the reaction 3/2 ScCp2Cl(g) + SiH4(g) → ScSi(s) + 1/2 ScCl3(g) + 3 CpH(g) + 1/2 H2(g) was studied in ωB97M-V with measured sublimation enthalpies and rev-vdW-DF2's formation energy of the solid (remark: this method missed its lab check), where its ΔH(298 K) of reaction equals 2.60 eV. the aqueous cleavage of the Ge-Ge bond of GeH2-Ge on an edge of a ten-atom cage cut from germanium and capped with H, as on a (100) face (a cluster model of germanium) by water (3 further explicit waters, in pure water, direct path with no adduct) was studied in ωB97M-V/SMD//B3LYP-D4 (remark: this method missed its lab check; rough, as its top isn't a saddle; ωB97M-V's barriers for Ge and SiGe are far above those from measured etch rates), where its activation free energy at 25 °C (largest rise from the reactants or any earlier minimum) equals 164.6 kJ mol⁻¹ and its log10 of the reaction rate per bond in 1/s from the Eyring equation for pure water at 25 °C equals -16.0. The Al-Al pair (Al_{C}–Al_{C}) in cubic diamond (C) (charge +1, spin 1/2, about Cs symmetry, nucleus: C with 4 C at 1.53 to 1.54 Å, 2.4 Å from the atom with the most spin, mean of 2 alike) was studied in r2SCAN on HSE06 geometries, where its site spin magnetisation (Voronoi-cell integration) equals 0.033 electrons. An O atom (bonded to 3 In; to 4 In without the defect; 3.84 Å from the defect) at an O vacancy (charge +2; the missing O was bonded to 4 In; nearest metals In at 2.2 Å, In at 2.3 Å, In at 2.3 Å, In at 2.5 Å and In at 3.6 Å) in amorphous indium gallium oxide with an atomic In:Ga ratio of 2:1 was studied in r²SCAN (remark: not checked against measurements; a learned potential made the glass; without the cell's charged background, about 0.2 eV higher per unit of positive charge; with the core hole its sign may differ), where its O 1s binding energy shift in the initial-state approximation, relative to the O mean in the pristine film equals 0.06 eV and its defect-induced initial-state shift in the O 1s binding energy of the same atom equals -0.06 eV.